Simulation summary

Crystal; Case; Method; Remark; Result
N vacancy near the interface of SiO2 on Si3N4 (model 2); at a depth of 1.2 Å in amorphous Si3N4 from interface 2, 3-fold coordinated by Si; HSE06; "one site in one model; the defect moves or rebonds away from this site"; "M_tot (spin) for charge state +1 0.00 Bohr magnetons; shortest distance between Si atoms on opposite sides of the vacancy, charge state +1 2.80 Å"
oxygen vacancy with an added sulfur atom near the interface of monoclinic HfO2(001) deposited on amorphous SiO2; located in the monoclinic-phase HfO2, 0.7 Å off interface #1; HSE06; one site in one model; "M_tot (spin) for charge state +1 1 Bohr magnetons; length of the shortest bond formed by the S atom, with Hf, charge state +1 2.459 Å; IAO-based partial atomic charge on S at total charge +1 -0.21 e; largest Hirshfeld-projected spin on any one atom, an S atom, charge state +1 0.65 Bohr magnetons"
substitutional C on the Si site near the SiO2/4H-SiC(1-100) interface; 0.3 Å into the amorphous SiO2 from interface 1, at a site bonded to 1 C + 3 O; HSE06; one site in one model; "M_tot (spin) for charge state +2 0.00 Bohr magnetons; length of the shortest bond formed by the C atom, with O, charge state +2 1.268 Å; IAO-based partial atomic charge on C at total charge +2 0.79 e"
an O vacancy near the interface of Al2O3 on As-terminated GaAs(001); 4.7 Å into the amorphous Al2O3 from interface 1, the upper As-terminated (001) face of GaAs against Al2O3, at a site bonded to 2 Al; HSE06; one site in one model; "M_tot (spin) for charge state +1 1 Bohr magnetons; shortest distance between Al atoms on opposite sides of the vacancy, charge state +1 4.56 Å; largest Hirshfeld-projected spin on any one atom, an Al atom, charge state +1 0.60 Bohr magnetons"